Simulation summary

reaction Ru(acac)2(CO)* → Ru(acac)(CO)* + acac* on Ru(0001), acac: acetylacetonate / harmonic transition-state theory on RPBE//rev-vdW-DF2 / lg(k_fwd/s⁻¹) at 200 °C: 10.6 / lg(k_fwd/s⁻¹) at 300 °C: 11.0 / lg(k_fwd/s⁻¹) at 400 °C: 11.3 / log10(k_rev/s⁻¹) at 300 °C, per site at unit coverages: 2.1
otherwise H-covered 4H-SiC(000-1) with bilayer steps, reaction PH3(g) → PH2* + H* (dissociative adsorption; PH2 goes to the Si atom and H to the C atom) at an atom of a step's edge and the lower terrace's nearest (bare Si and bare C), 2.62 nm² cell / RPBE//r²SCAN+rVV10 (remark: not checked against measurements) / reactant adsorption energy (negative if bound): -0.66 eV / E(product) − E(separated reactants): -2.93 eV
TS of the addition reaction MoOF4(g) + H2O(g) → Mo(OH)2F4(g), singlet path / ωB97X-D3(BJ) / imaginary-mode wavenumber (magnitude): 1450 cm⁻¹ / Hirshfeld group charge Q of the atoms originating from the first reactant: -0.06 e
w-AlN, complex formed by carbon at the nitrogen position and germanium at the aluminum position (C(N)–Ge(Al)), in its lowest form at each charge / HSE06 hybrid DFT (remark: not checked against measurements) / formation energy relative to the unstrained crystal at -1.5% hydrostatic volume strain, defect charge 0: 83 meV / formation energy relative to the unstrained crystal at +1.5% hydrostatic volume strain, defect charge 0: -81 meV / formation enthalpy change of the defect in charge state 0 with -2% equibiaxial strain in the (001) plane: 144 meV / formation enthalpy change of the defect in charge state 0 with +2% equibiaxial strain in the (001) plane: -132 meV / change in defect formation energy at -1% strain under uniaxial stress along [100] for charge state 0, most favorable orientation: 23 meV / change in defect formation energy at +1% strain under uniaxial stress along [100] for charge state 0, most favorable orientation: -25 meV
gas-phase reaction ScBr3 → ScBr2 + Br / a collision-limit estimate on ωB97M-V//PBE0-D3(BJ) with Lindemann falloff (remark: not checked against measurements; unsure, as CCSD(T) disagrees) / upper bound on the rate constant as log10(k/s⁻¹), 300 °C, 100 Pa N2: -23.2
trigonal Al3Ni2 (P-3m1), interstitial nickel (Ni(i)), in an open site, not as a dumbbell, lowest such form found / PBEsol + dilute-defect thermodynamics (remark: not checked against measurements) / effective defect formation energy E_f,eff from the local Arrhenius slope of concentration at 300 °C, stoichiometric compound: 0.53 eV / effective formation energy at 300 °C with 0.2 at.% excess Al: 0.84 eV / effective formation energy at 300 °C with 0.2 at.% excess Ni: 0.00 eV
t-ZrO2 (space group P42/nmc) with 6.25% Sn on cation sites and 3.12% uncompensated V_O per O site, stress-free, one quasi-random Zr30Sn2O62 cell / HSE06 hybrid DFT (remark: not checked against measurements) / pseudocubic short-axis length: 5.084 Å / intermediate axis length of the pseudocubic unit cell: 5.086 Å / pseudocubic long-axis length: 5.211 Å
pristine Ir(111), Si atom (in C6H18N3Si; bonded to 3 N, and to Ir of the surface) of reacted SiH(NMe2)3 (split into C6H18N3Si (on Ir) and H (on Ir)), coverage 0.98 per nm² / r²SCAN ΔSCF on r²SCAN+rVV10 geometries (remark: its lab check passed, but had no case like this; other products may be lower) / binding energy of the Si 2p3/2 photoemission line (zero at the Fermi level, calibrated using one measured line): 100.92 eV
amorphous SiO2 surface bearing 4.1 OH groups per nm², reaction O-H* + HfCp2Me2 → O-Hf(C5H5)2Me* + CH4 (HfCp2Me2 = bis(cyclopentadienyl)dimethylhafnium), 1.45 nm² cell, gas at 10 Pa / transition-state theory on rev-vdW-DF2//r²SCAN+rVV10 (remark: this method missed its lab check on sticking probabilities; a lower path may exist; one patch of a glass that a learned potential made; the slab has a lower form) / Arrhenius activation energy referenced to the adsorbed state at 250 °C: 0.28 eV / log10 of the rate constant from the adsorbed state in s⁻¹ at 250 °C: 9.7 / log10 of the backward rate constant (s⁻¹) at 250 °C: -6.6 / log10 of the reactive sticking coefficient at 250 °C: -0.1
amorphous 4:2:3 indium-gallium-zinc oxide, O atom (bonded to 2 In, 1 Ga and 1 Zn; to 2 In and 1 Ga without the defect; 3.63 Å from the defect) at interstitial H (charge -1; as a hydroxyl; nearest metals In at 2.6 Å, In at 2.7 Å, In at 3.0 Å, Zn at 3.0 Å and In at 3.2 Å) / LAK on r²SCAN geometries (remark: such values missed their lab check; a learned potential made the glass; metals trap two of the electrons, and in HSE06 such forms are almost never as stable as charge +1) / ¹⁷O C_Q: 1.37 MHz
a parallel bilayer of HfS2 on ZrS2 sliding from AbC AbC to AbC BcA stacking, sites lettered from the bottom, anions in capitals, strained to a common lattice / optB86b-vdW (remark: not checked against measurements; sensitive to the choice of valence shells) / interlayer binding energy (in AbC AbC stacking): 22.05 meV/Å² / sliding barrier (out of AbC AbC stacking): 29.39 meV per unit cell / sliding barrier per area (out of AbC AbC stacking): 2.572 meV/Å² / sliding barrier (out of AbC BcA stacking): 2.80 meV per unit cell / peak interlayer shear stress (out of AbC AbC stacking): 479 MPa
adsorbate-free Si0.75Ge0.25(001)-(2×1) with its in-plane lattice constrained to that of Si (−1.0%), reaction SiH4(g) → SiH3* + H* (dissociative adsorption) at the two atoms of one dimer (bare Si and bare Si), 2.36 nm² cell / transition-state theory on rev-vdW-DF2//r²SCAN+rVV10 (remark: r2SCAN+rVV10 missed its lab check on barriers; one random arrangement of the alloy) / log10 of the rate constant in s⁻¹ from the adsorbed state at 800 °C: 10.0 / log10 of the rate constant in s⁻¹ from the adsorbed state at 1000 °C: 10.3
reaction SiCl2I(a) → SiCl2(a) + I(a) on RhSi(011) in the MnP structure with Si termination (axes b < a < c) / rev-vdW-DF2 (remark: this method missed its lab check) / intrinsic activation energy of the surface step, from the adsorbed reactant: 0.01 eV
(0001) surface of β-Si3N4 with NH2 and NH coverages of 6.0 and 6.0 nm⁻², Cl atom (bonded to Ga; accepting an H bond from N; one of 3 alike) of intact adsorbed GaCl3, coverage 0.67 per nm² / r²SCAN ΔSCF on r²SCAN+rVV10 geometries (remark: its lab check passed, but had no case like this) / Cl 2p3/2 core ionization energy (relative to the vacuum level of the surface with no adsorbate, calibrated using one experimental peak): 203.07 eV
Mo(110) (clean) vs. a-SiO2 (4.1 OH nm⁻²), initial uptake of bis(diethylamino)silane with no inhibitor, precursor at 10 Pa / transition-state theory on optB88-vdW//r²SCAN+rVV10 (no better than guessing on published processes) (remark: r2SCAN+rVV10 missed its lab check on sticking probabilities; first steps on ideal surfaces, not a film's selectivity; one patch of a glass that a learned potential made; the reference surface relaxed to a lower form; the slab has a lower form; this approach missed its lab check on selectivity; uptake on Mo(110) may be too high) / lg of the substrate-to-substrate uptake rate ratio, Mo(110) divided by SiO2, T = 150 °C: 0.0 / lg of the substrate-to-substrate uptake rate ratio, Mo(110) divided by SiO2, T = 250 °C: 0.0 / lg of the substrate-to-substrate uptake rate ratio, Mo(110) divided by SiO2, T = 350 °C: 0.3
bare Mo(110), reaction [CH3S]* + MoO2Cl2 → Cl* + [CH3S]MoO2Cl at a full inhibitor layer of methanethiol (bound by MeSH → CH3S* + ½ H2; 7.8 per nm²), 1.54 nm² cell, gas at 10 Pa / transition-state theory on optB88-vdW//r²SCAN+rVV10 (remark: not checked against measurements; an unconfirmed saddle; the adsorbed precursor is ionized, so this holds only at about one per cell; with estimated vibrations) / log10 of the net rate per site in s⁻¹ at 250 °C, ignoring competing reactions: -9.2 / log10 of the net rate per site in s⁻¹ at 400 °C, ignoring competing reactions: -7.4 / log10 of the net rate per site in s⁻¹ at 550 °C, ignoring competing reactions: -6.2